Simulation summary

Compound	Space group	Method	Remark	Formation energy [eV/atom]
hexagonal Ir5Ni	P-6m2, No. 187	HSE	doubtful: it includes the strain energy of another functional's geometry	0.1
rhombohedral ordered AlAs0.5Sb0.5	R3m, No. 160	r²SCAN	-	-0.4
cubic ZnKSb	F-43m, No. 216	PET-OMat-S (machine-learned potential)	-	-0.1
monoclinic Ti2Ag4SeSTe4	Cm, No. 8	BEEF-vdW	-	-0.4
tetragonal AlPtPd2	P4/mmm, No. 123	r²SCAN	-	-0.6
Ga2Al2N3Sb	C2	GGA-PBEsol	-	-0.4
rhombohedral SnRh5	R32, No. 155	GGA-PBEsol	-	-0.1
CdWN2	P63mc	PET-OMat-S (machine-learned potential)	-	-0.1
tetragonal GaMn2Ge	I4mm, No. 107	PET-OMat-S (machine-learned potential)	-	-0.1
Nb3AuN	Pm-3m	GGA-PBEsol	-	-0.7
monoclinic HfCu2Na2Te4	C2/m, No. 12	LDA	doubtful: it includes the strain energy of another functional's geometry	-0.6
Nb3IrNi2	P4/mmm	HSE	-	-0.2
SrIn5	P6/mmm	SOGGA11	-	-0.3
monoclinic ordered CdAs1.25P0.75	P2, No. 3	r²SCAN	-	-0.1
tetragonal GaY2La	P4/mmm, No. 123	GGA-PBEsol	-	-0.3
TaAg2In	P4mm	SCAN	-	0.1